Computed values

[r2SCAN] Cd5ZnSe2Te4 in P3m1, neutral Se vacancy (site 1 of 2), 48-atom cell: calculated widest gap near the Fermi level = 0.808 eV, calculated gap between filled and empty levels = 0.808 eV
[r2SCANh] trigonal Mo2WS5Te in #156: calculated widest gap near the Fermi level = 0.333 eV, calculated gap between filled and empty levels = 0.333 eV
[DD-r2SCANH] cotunnite HfO2 in #62: calculated widest gap near the Fermi level = 5.500 eV, calculated gap between filled and empty levels = 5.500 eV; vs experiment: HfO2 (phase not stated): band gap 5.8 eV (approximate)
[HSE06] tetragonal Zn2BeMgO4 in #121, point defect Au_Mg, 1 in every 4 substituted (remark: doubtful: a hybrid seldom loses a moment, so this one has probably kept a false state from its start): calculated widest gap near the Fermi level = 1.856 eV, calculated gap between filled and empty levels = 0.000 eV, net spin moment of the cell = 0.000 μB, largest spin moment on one atom = 0.000 μB